Mg2SnSiN4 (I-4), uniaxially strained by -2% along [001]; PBEsol; computed band gap: 2.1 eV
Co4PdCu (P-6), +1.6% uniaxial strain along [11-20]; HSE06; computed band gap: 0.0 eV
Y5CSe4 (I4/m); WC; computed band gap: 0.0 eV
intermetallic VPt3 (P63/mmc), ferromagnetic configuration; LDA; computed band gap: 0.0 eV
TlHgNO3Cl2 (P63/mmc); optB88-vdW; computed band gap: 3.0 eV
intermetallic MnFeSn (Pnma), -1.2% biaxial strain parallel to (001); HSE06; computed band gap: 0.0 eV
C10H8N2S (P-1); HISS; computed band gap: 4.4 eV
NaLaNiCuAs2 (P-6m2); r2SCAN; computed band gap: 0.0 eV
cesium palladium sulfide Cs2PdS2 (Immm); CAM-B3LYP; computed band gap: 5.4 eV
intermetallic CuPdTi2 (Pm); r2SCAN; computed band gap: 0.0 eV
C7H5BrS2 (P21); rVV10; computed band gap: 1.3 eV
C2H6Zn (P21/c); r2SCAN+D3(BJ); computed band gap: 4.7 eV
LaPtSbO6 (P312), -2.4% biaxial strain parallel to (10-10); LDA; computed band gap: 2.3 eV
titanium telluride Ti7Te (Fm-3m), at p = 9 GPa; HSE06; computed band gap: 0.0 eV
intermetallic Pt5Ni3 (P4/mmm), spins antiparallel between neighbouring (110) planes; r2SCAN; computed band gap: 0.0 eV
chalcopyrite AgAlSe2; MS0; computed band gap: 1.7 eV [experimental value: band gap 2.55 eV (chalcopyrite)]